DFT results

| crystal | system | method | remark | result |
|---|---|---|---|---|
| clean Cu(111) | reaction HfCl4 → HfCl3* + Cl* at a full inhibitor layer of phenylphosphonic acid (bound by PhPO3H2 → PC6H6O3* + ½ H2; 4.7 per nm²), A = 1.48 nm², P = 10 Pa | transition-state theory on r²SCAN+rVV10 | not checked against measurements; from a constrained structure, not a true saddle; the final products' energy is unknown; the inhibitors move aside, over an unknown barrier; the top may be a constrained point on the way into the layer; with estimated vibrations | log10 of the site-normalised net rate (s⁻¹) at 150 °C, parallel reactions not considered -31.0; log10 of the site-normalised net rate (s⁻¹) at 250 °C, parallel reactions not considered -25.0; log10 of the site-normalised net rate (s⁻¹) at 350 °C, parallel reactions not considered -20.9 |
| (-111) facet of monoclinic HfO<sub>2</sub> bearing 2.3 terminal and 6.9 bridging chlorine atoms per square nanometer | Mo(CO)6 adsorbed, A = 1.31 nm², P = 10 Pa | transition-state theory on ωB97M-V//r²SCAN+rVV10 | not checked against measurements; includes the strain of a crowded layer | log₁₀ of the equilibrium fractional surface coverage of the undissociated molecule at 250 °C, reactions excluded -8.4 |
| amorphous SiO<sub>2</sub> surface with an OH density of 4.1 nm⁻² | reaction O-H* + Ru(EtCp)2 → O-Ru(EtCp)* + EtCpH (Ru(EtCp)2 = bis(ethylcyclopentadienyl)ruthenium) at a full inhibitor layer of (dimethylamino)dimethyl(octyl)silane (bound by SiMe2(nOct)(NMe2) + H* → SiC10H23* + C2H7N; 2.8 per nm²), less one molecule per cell,, 1.45 nm² supercell | ωB97M-V//r²SCAN+rVV10 | not checked against measurements; an unconfirmed saddle; one patch of a glass that a learned potential made; the reference layer relaxed to a lower form; the slab has a lower form | E<sub>TS</sub> − E(separated reactants) 1.25 eV; surface reaction barrier starting from the adsorbed state 2.23 eV |
| clean W(110) | reaction Mo(cht)(CO)3 → Mo(cht)(CO)2* + CO* (Mo(cht)(CO)3 = tricarbonyl(cycloheptatriene)molybdenum) at a full inhibitor layer of butanethiol (bound by BuSH → C4H9S* + ½ H2; 6.1 per nm²), A = 1.48 nm², P = 10 Pa | transition-state theory on r²SCAN+rVV10 | not checked against measurements; from a constrained structure, not a true saddle; its electronic state is in doubt; the final products' energy is unknown; the inhibitors move aside, over an unknown barrier; with estimated vibrations | log10 of the site-normalised net rate (s⁻¹) at 150 °C, parallel reactions not considered -92.6; log10 of the site-normalised net rate (s⁻¹) at 250 °C, parallel reactions not considered -75.8; log10 of the site-normalised net rate (s⁻¹) at 350 °C, parallel reactions not considered -64.3 |
| β-Si<sub>3</sub>N<sub>4</sub>(0001) slab with surface densities of 6.0 nm⁻² for Cl and 6.0 nm⁻² for NH | reaction Cl* + Hf(NEtMe)4 → NEtMe* + HfCl(NEtMe)3 (Hf(NEtMe)4 = tetrakis(ethylmethylamido)hafnium), 1.50 nm² supercell | optB88-vdW//r²SCAN+rVV10 | not checked against measurements | adsorbed-product state energy with respect to the isolated reactants -1.70 eV; overall reaction energy, separated reactants to separated products -0.83 eV; byproduct desorption energy, E<sub>des</sub> 0.86 eV |
| bare Ru(0001) | reaction C4H11OSi* → CH2* + C3H9OSi* at a full inhibitor layer of methoxytrimethylsilane (bound by SiMe3(OMe) → SiC4H11O* + ½ H2; 2.5 per nm²), 1.57 nm² cell | r²SCAN+rVV10 | an unconfirmed saddle; some of the layer's molecules broke further as it was packed | net Bader charge of the reacting Si atom at the TS 2.95 e; net Bader charge of the reacting C atom at the TS -1.07 e; net Bader charge of the reacting O atom at the TS -1.38 e |
| pristine (100) surface of TiN | reaction Mo(MeCp)(CO)2(NO) → O* + C8H7MoNO2* (Mo(MeCp)(CO)2(NO) = dicarbonyl(methylcyclopentadienyl)(nitrosyl)molybdenum) at a full inhibitor layer of butanethiol (bound by BuSH → C4H9S* + ½ H2; 5.6 per nm²), A = 1.78 nm², P = 10 Pa | transition-state theory on rev-vdW-DF2//r²SCAN+rVV10 | not checked against measurements; a structure isn't fully relaxed; from a constrained structure, not a true saddle; the inhibitors move aside, over an unknown barrier; the reference layer relaxed to a lower form; the top may be a constrained point on the way into the layer; with estimated vibrations | log k (base 10, k in s⁻¹) for the surface reaction from the adsorbed state at 250 °C -49.1 |
| 4H-SiC(0001), with one H on each top Si atom | reaction Si-H* + MoCl5 → Si-MoCl4* + HCl, 0.98 nm² cell | rev-vdW-DF2//r²SCAN+rVV10 | r2SCAN+rVV10 missed its lab check on barriers; from a constrained structure, not a true saddle; on the hexagonally stacked one of this polytype's two terraces | surface reaction barrier starting from the adsorbed state 2.08 eV; E<sub>TS</sub> − E(separated reactants) 1.73 eV |
| amorphous Al<sub>2</sub>O<sub>3</sub> surface with an OH density of 7.2 nm⁻² | reaction MoCl5 → MoCl4* + Cl* at a full inhibitor layer of FC6H4NH2 (bound by FC6H4NH2 + OH* → C6H5NF* + H2O; 3.6 per nm²), 1.11 nm² supercell | HSE06-D3(BJ)//r²SCAN+rVV10 | not checked against measurements; its electronic state is in doubt; one patch of a glass that a learned potential made; the slab has a lower form | adsorbed-product state energy with respect to the isolated reactants -0.42 eV |
| clean Mo(110) | reaction Si(OH)(OtBu)3 → Si(OtBu)3* + OH* (Si(OH)(OtBu)3 = tris(tert-butoxy)(hydroxy)silane) at a full inhibitor layer of (dimethylamino)trimethylsilane (bound by SiMe3(NMe2) → SiC5H14N* + ½ H2; 2.0 per nm²), less one molecule per cell,, A = 1.54 nm², P = 10 Pa | transition-state theory on optB88-vdW//r²SCAN+rVV10 | not checked against measurements; from a constrained structure, not a true saddle; the product can fall back, so it assumes a further step that takes 1 s; with estimated vibrations | log10 of the site-normalised net rate (s⁻¹) at 150 °C, parallel reactions not considered -1.8; log10 of the site-normalised net rate (s⁻¹) at 250 °C, parallel reactions not considered -3.2; log10 of the site-normalised net rate (s⁻¹) at 350 °C, parallel reactions not considered -5.3 |
| bare cubic TaN(100), distorted | pentakis(dimethylamido)tantalum adsorbed on a full inhibitor layer of acetic acid (bound by AcOH → C2H3O2* + ½ H2; 5.2 per nm²), less one molecule per cell,, 1.54 nm² cell, gas at 10 Pa | transition-state theory on r²SCAN+rVV10 | not checked against measurements; the ideal slab's distortion is peculiar to this cell; with estimated vibrations | log₁₀ of the equilibrium fractional surface coverage of the undissociated molecule at 250 °C, reactions excluded -5.0 |